Calculated properties

a collision-limit estimate on ωB97M(2)//PBE0-D3(BJ) run on gas-phase reaction GaHEt2 → GaEt2 + H (remark: not checked against measurements) finished: log10 of an upper bound on the high-pressure rate constant in s⁻¹ (200 °C) = -20.9, log10 of an upper bound on the high-pressure rate constant in s⁻¹ (300 °C) = -14.4, log10 of an upper bound on the high-pressure rate constant in s⁻¹ (400 °C) = -9.8
a collision-limit estimate on r2SCAN-D4//PBE0-D3(BJ) run on gas-phase reaction GeMe3(CF3) → GeMe2(CF3) + Me (remark: not checked against measurements) finished: log10 of an upper bound on the high-pressure rate constant in s⁻¹ (200 °C) = -15.8, log10 of an upper bound on the high-pressure rate constant in s⁻¹ (300 °C) = -9.8, log10 of an upper bound on the high-pressure rate constant in s⁻¹ (400 °C) = -5.5
a collision-limit estimate on ωB97M-V//PBE0-D3(BJ) run on gas-phase reaction AlMeCl2(py) → AlMeCl2 + pyridine, py: pyridine (remark: not checked against measurements) finished: log10 of an upper bound on the high-pressure rate constant in s⁻¹ (200 °C) = 2.5, log10 of an upper bound on the high-pressure rate constant in s⁻¹ (300 °C) = 5.3, log10 of an upper bound on the high-pressure rate constant in s⁻¹ (400 °C) = 7.2
a collision-limit estimate on CCSD(T)//PBE0-D3(BJ) run on gas-phase reaction SeCl(OtBu) → SeCl + OtBu (remark: not checked against measurements) finished: log10 of an upper bound on the high-pressure rate constant in s⁻¹ (200 °C) = -8.1, log10 of an upper bound on the high-pressure rate constant in s⁻¹ (300 °C) = -3.4, log10 of an upper bound on the high-pressure rate constant in s⁻¹ (400 °C) = -0.2
a collision-limit estimate on CCSD(T)//PBE0-D3(BJ) run on gas-phase reaction SnH3Et → SnH3 + Et (remark: not checked against measurements) finished: log10 of an upper bound on the high-pressure rate constant in s⁻¹ (200 °C) = -11.2, log10 of an upper bound on the high-pressure rate constant in s⁻¹ (300 °C) = -5.9, log10 of an upper bound on the high-pressure rate constant in s⁻¹ (400 °C) = -2.3
a collision-limit estimate on ωB97M(2)//PBE0-D3(BJ) run on gas-phase reaction Cr(CO)5(NMe3) → Cr(CO)5 + NMe3 (remark: not checked against measurements) finished: log10 of an upper bound on the high-pressure rate constant in s⁻¹ (200 °C) = 3.4, log10 of an upper bound on the high-pressure rate constant in s⁻¹ (300 °C) = 6.2, log10 of an upper bound on the high-pressure rate constant in s⁻¹ (400 °C) = 8.2
a collision-limit estimate on PBE0-D3(BJ) run on gas-phase reaction [ZnHBr]2 → 2 ZnHBr (remark: not checked against measurements) finished: log10 of an upper bound on the high-pressure rate constant in s⁻¹ (200 °C) = 8.4, log10 of an upper bound on the high-pressure rate constant in s⁻¹ (300 °C) = 9.8, log10 of an upper bound on the high-pressure rate constant in s⁻¹ (400 °C) = 10.8
a collision-limit estimate on ωB97M(2)//PBE0-D3(BJ) run on the gas-phase reaction [GaCl2(OH)]2 → 2 GaCl2(OH) (remark: not checked against measurements) finished: log10 of an upper bound on the high-pressure rate constant in s⁻¹ (200 °C) = -1.9, log10 of an upper bound on the high-pressure rate constant in s⁻¹ (300 °C) = 2.0, log10 of an upper bound on the high-pressure rate constant in s⁻¹ (400 °C) = 4.7
a collision-limit estimate on ωB97M(2)//PBE0-D3(BJ) run on gas-phase reaction GeH3(tBu) → GeH3 + tBu (remark: not checked against measurements) finished: log10 of an upper bound on the high-pressure rate constant in s⁻¹ (200 °C) = -13.4, log10 of an upper bound on the high-pressure rate constant in s⁻¹ (300 °C) = -7.7, log10 of an upper bound on the high-pressure rate constant in s⁻¹ (400 °C) = -3.7
a collision-limit estimate on ωB97M(2)//PBE0-D3(BJ) run on gas-phase reaction ZrCl3(NSi2H6) → ZrCl3 + NSi2H6, NSi2H6: disilylamido (remark: not checked against measurements) finished: log10 of an upper bound on the high-pressure rate constant in s⁻¹ (200 °C) = -30.8, log10 of an upper bound on the high-pressure rate constant in s⁻¹ (300 °C) = -22.0, log10 of an upper bound on the high-pressure rate constant in s⁻¹ (400 °C) = -15.9
a collision-limit estimate on PBE0-D3(BJ) run on the gas-phase reaction B(OMe)3 → B(OMe)2 + OMe (remark: not checked against measurements) finished: log10 of an upper bound on the high-pressure rate constant in s⁻¹ (200 °C) = -39.4, log10 of an upper bound on the high-pressure rate constant in s⁻¹ (300 °C) = -29.0, log10 of an upper bound on the high-pressure rate constant in s⁻¹ (400 °C) = -21.8
a collision-limit estimate on ωB97M(2)//PBE0-D3(BJ) run on gas-phase reaction Si(OMe)3(OiPr) → Si(OMe)3 + OiPr (remark: not checked against measurements) finished: log10 of an upper bound on the high-pressure rate constant in s⁻¹ (200 °C) = -38.4, log10 of an upper bound on the high-pressure rate constant in s⁻¹ (300 °C) = -28.1, log10 of an upper bound on the high-pressure rate constant in s⁻¹ (400 °C) = -20.9
a collision-limit estimate on PBE0-D3(BJ) run on the gas-phase reaction Cu(hfac)2(NHMe2) → Cu(hfac)2 + HNMe2, hfac: hexafluoroacetylacetonato (remark: not checked against measurements) finished: log10 of an upper bound on the high-pressure rate constant in s⁻¹ (200 °C) = 9.6, log10 of an upper bound on the high-pressure rate constant in s⁻¹ (300 °C) = 11.1, log10 of an upper bound on the high-pressure rate constant in s⁻¹ (400 °C) = 12.1
a collision-limit estimate on PBE0-D3(BJ) run on the gas-phase reaction Sr(OMe)2 → Sr(OMe) + OMe (remark: not checked against measurements) finished: log10 of an upper bound on the high-pressure rate constant in s⁻¹ (200 °C) = -22.4, log10 of an upper bound on the high-pressure rate constant in s⁻¹ (300 °C) = -15.6, log10 of an upper bound on the high-pressure rate constant in s⁻¹ (400 °C) = -10.7
a collision-limit estimate on r2SCAN-D4//PBE0-D3(BJ) run on the gas-phase reaction MnCp(C2Me2)(CO)2 → MnCp(C2Me2)(CO) + CO, C2Me2: 2-butyne (remark: not checked against measurements; a ground state's spin is unsure) finished: log10 of an upper bound on the high-pressure rate constant in s⁻¹ (200 °C) = 2.0, log10 of an upper bound on the high-pressure rate constant in s⁻¹ (300 °C) = 5.1, log10 of an upper bound on the high-pressure rate constant in s⁻¹ (400 °C) = 7.2
a collision-limit estimate on CCSD(T)//PBE0-D3(BJ) run on gas-phase reaction Cd(OMe)2 → Cd(OMe) + OMe (remark: not checked against measurements) finished: log10 of an upper bound on the high-pressure rate constant in s⁻¹ (200 °C) = -12.3, log10 of an upper bound on the high-pressure rate constant in s⁻¹ (300 °C) = -6.9, log10 of an upper bound on the high-pressure rate constant in s⁻¹ (400 °C) = -3.1